Simulation summary

r2SCAN meta-GGA gives CaFeO3 (space group Pnma) (remark: the magnetic order is undecided) a magnitude of the spin polarization at the Fermi level of 2 %.